Computed values

AlCoNiTa (F-43m) | EAM (force field) | minimum optical phonon frequency ω_min at the Γ point (imaginary modes negative) 181.2 cm-1
Pt2Ta3TiV2 (I4mm) | GGA-PBEsol | minimum optical phonon frequency ω_min at the Γ point (imaginary modes negative) 41.52 cm-1